Calculated properties

At the HSE06 on r2SCAN geometries level, an O atom (bonded to 1 In, 1 Ga and 1 Zn; 2.81 Å from the defect) at an O vacancy holding one H (charge +1; as H on metal; the missing O was bonded to 2 In and 1 Zn; nearest metals In at 2.1 Å, In at 2.1 Å, Zn at 2.7 Å, Zn at 3.6 Å and Zn at 3.6 Å) in InGaZnO<sub>4</sub> in a low-density amorphous state at 5.53 g/cm³ (remark: such values missed their lab check; a learned potential made the glass) shows a ¹⁷O NMR quadrupolar coupling parameter C_Q of 5.57 MHz.